{"formula": "Hf3TaMn4", "sg": "No. 123", "xc": "MACE-MPA-0 (machine-learned potential)", "remark": "without LO-TO splitting", "highest Γ-point phonon frequency [cm-1]": 232}